Computed values

formula, space group, method, remark, average distance d_avg from Ba to the 2 nearest atoms [Å]
CaBa2SiO, C2/m, r²SCAN, doubtful: two programs disagree under PBEsol, 2.710